Computed values

| Compound | Symmetry | Theory | Computed energy gap [eV] |
|---|---|---|---|
| Be4LaCsN4 | P4/nbm, #125 | DFT-HSE06 | 2.27 |